PtCuGa4 (P4/mmm), (101) surface, 10.1 Å film
functional: DFT-PBEsol
D(E) averaged from about 0.2 eV below to about 0.2 eV above EF: 0.404 states/eV per atom

(10-10) Y3RhPd2Sn3 surface (P-62m), 19.5-Å-thick slab
functional: DFT-r2SCAN
mean nearest-neighbour (NN) spacing: 2.828 Å
height difference between the highest and lowest nuclei in the film: 17.96 Å
shortest interatomic contact: 2.729 Å

ScTi2InC (P2/m)
functional: DFT-PBEsol
D(E) averaged from about 0.4 eV below to about 0.4 eV above EF: 0.666 states/eV per atom

Zr2Sn3S5Se5 (Cm), nanosheet, 1 ML
functional: r²SCAN+D3(BJ)
electron affinity (EA): 5.85 eV

(010) nickel(II) tungstate surface (P2_1/c), 9.3-Å-thick slab
functional: DFT-PBEsol
max. atomic spin moment ms: 1.509 μB

Cd3ZnTeSe3 (Cm)
functional: DFT-PBEsol
Te–neighbour distance averaged over the 4 closest atoms: 2.732 Å
Se–neighbour distance averaged over the 4 closest atoms: 2.593 Å

Nb3WCN3 (P3m1), (11-20) surface, 5.9 Å film
functional: DFT-PBEsol
calculated electronic band gap: 0.00 eV

Mg3Ag2Ga4Al2 (P-3m1), (0001) surface, 12.2 Å film
functional: vdW-DF-cx
E_vac − EF: 3.96 eV